{"compound": "Sr4Zn", "space_group": "I4/mmm", "method": "r²SCAN", "phonon-limited resistivity along the most conductive direction at room temperature [μΩ cm]": 21.49}
{"compound": "La3Ni4Ge4", "space_group": "Immm", "method": "PBEsol", "phonon-limited resistivity along the most conductive direction at room temperature [μΩ cm]": 73.13, "electrical resistivity anisotropy ratio (max/min)": 1.40, "Ziman resistivity ρe-ph at T = 77 K [μΩ cm]": 16.69, "temperature coefficient of resistivity (TCR) due to electron-phonon scattering at room temperature [% per K]": 0.348, "Drude transport lifetime τtr at room temperature [fs]": 5.7, "plasma frequency (PBEsol) [eV]": 3.20}
{"compound": "TbPdSb2", "space_group": "P4/nmm", "method": "r²SCAN", "phonon-limited resistivity along the most conductive direction at room temperature [μΩ cm]": 33.20}
{"compound": "B2 MgAg", "method": "r²SCAN", "phonon-limited resistivity along the most conductive direction at room temperature [μΩ cm]": 3.73}
{"compound": "YRhAl", "space_group": "Pnma", "method": "PBEsol", "phonon-limited resistivity along the most conductive direction at room temperature [μΩ cm]": 28.11, "electrical resistivity anisotropy ratio (max/min)": 4.40, "Ziman resistivity ρe-ph at T = 77 K [μΩ cm]": 7.41, "temperature coefficient of resistivity (TCR) due to electron-phonon scattering at room temperature [% per K]": 0.358, "Drude transport lifetime τtr at room temperature [fs]": 8.8, "plasma frequency (PBEsol) [eV]": 3.61}
{"compound": "ordered Zr0.5Ti0.5Te2", "space_group": "P2/m", "method": "PBEsol", "phonon-limited resistivity along the most conductive direction at room temperature [μΩ cm]": 40.69, "electrical resistivity anisotropy ratio (max/min)": 2.06, "Ziman resistivity ρe-ph at T = 77 K [μΩ cm]": 8.53, "temperature coefficient of resistivity (TCR) due to electron-phonon scattering at room temperature [% per K]": 0.355, "Drude transport lifetime τtr at room temperature [fs]": 9.6, "plasma frequency (PBEsol) [eV]": 3.22}
{"compound": "Sc5AsS4", "space_group": "Immm", "method": "r²SCAN", "phonon-limited resistivity along the most conductive direction at room temperature [μΩ cm]": 30.28}
{"compound": "rocksalt TiN", "method": "r²SCAN", "phonon-limited resistivity along the most conductive direction at room temperature [μΩ cm]": 16.48}
{"compound": "LaNi2B2", "space_group": "C2/c", "method": "r²SCAN", "phonon-limited resistivity along the most conductive direction at room temperature [μΩ cm]": 44.00}
{"compound": "B2 RuGa", "space_group": "Pm-3m", "method": "r²SCAN", "phonon-limited resistivity along the most conductive direction at room temperature [μΩ cm]": 10.50}
{"compound": "Fe4Ni5", "space_group": "I4/mmm", "method": "PBEsol", "phonon-limited resistivity along the most conductive direction at room temperature [μΩ cm]": 2.68, "mean spin polarisation of the phonon-limited current [%]": 84, "magnitude of the average transport spin polarization (electron–phonon scattering only) [%]": 84, "largest phonon-limited transport spin polarisation along any direction [%]": 93}
{"compound": "In3SnO6", "space_group": "R-3", "method": "PBEsol", "phonon-limited resistivity along the most conductive direction at room temperature [μΩ cm]": 15.15, "electrical resistivity anisotropy ratio (max/min)": 1.04, "Ziman resistivity ρe-ph at T = 77 K [μΩ cm]": 0.76, "temperature coefficient of resistivity (TCR) due to electron-phonon scattering at room temperature [% per K]": 0.478, "Drude transport lifetime τtr at room temperature [fs]": 26.9, "plasma frequency (PBEsol) [eV]": 3.44}
{"compound": "Hf2SbO2", "space_group": "I4/mmm", "method": "PBEsol", "phonon-limited resistivity along the most conductive direction at room temperature [μΩ cm]": 20.07, "electrical resistivity anisotropy ratio (max/min)": 6.37, "Ziman resistivity ρe-ph at T = 77 K [μΩ cm]": 3.59, "temperature coefficient of resistivity (TCR) due to electron-phonon scattering at room temperature [% per K]": 0.415, "Drude transport lifetime τtr at room temperature [fs]": 18.1, "plasma frequency (PBEsol) [eV]": 3.11}
{"compound": "Nb6GaC4", "space_group": "Cmcm", "method": "PBEsol", "phonon-limited resistivity along the most conductive direction at room temperature [μΩ cm]": 39.64, "electrical resistivity anisotropy ratio (max/min)": 1.70, "Ziman resistivity ρe-ph at T = 77 K [μΩ cm]": 5.18, "temperature coefficient of resistivity (TCR) due to electron-phonon scattering at room temperature [% per K]": 0.422, "Drude transport lifetime τtr at room temperature [fs]": 10.5, "plasma frequency (PBEsol) [eV]": 3.07}
{"compound": "Ca4Ni2RuC5", "space_group": "C2", "method": "PBEsol", "phonon-limited resistivity along the most conductive direction at room temperature [μΩ cm]": 41.37, "electrical resistivity anisotropy ratio (max/min)": 53.60, "Ziman resistivity ρe-ph at T = 77 K [μΩ cm]": 16.03, "temperature coefficient of resistivity (TCR) due to electron-phonon scattering at room temperature [% per K]": 0.387, "Drude transport lifetime τtr at room temperature [fs]": 14.5, "plasma frequency (PBEsol) [eV]": 1.81}
{"compound": "Sc3Se2S2", "space_group": "C2/m", "method": "r²SCAN", "phonon-limited resistivity along the most conductive direction at room temperature [μΩ cm]": 25.59}